Calculated properties

When ScMg₂Pd₂Zn₂ (C2/m) is calculated with DFT (r2SCAN), the reflectance at a wavelength of 450 nm is 56 %, the reflectance at a wavelength of 550 nm is 65 %, the reflectance at a wavelength of 633 nm is 70 % and the reflectance at a wavelength of 650 nm is 70 %.